C<sub>2</sub>NTaTi<sub>2</sub> (No. 156)
functional: SCAN
density of states within about 0.2 eV of the Fermi level: 0.315 states/eV per atom

thallium indium iodide TlIn<sub>4</sub>I<sub>5</sub> (No. 71)
functional: LDA
remark: doubtful
mean electron mass: 0.23 electron masses

τ-manganese aluminum (No. 123), -1.6% biaxial strain in the (110) plane
functional: SCAN
calculated band gap: 0.0 eV

AsCsPRbZn<sub>2</sub> (No. 12)
functional: PET-MAD-S 1.6 (machine-learned potential)
bulk modulus: 36 GPa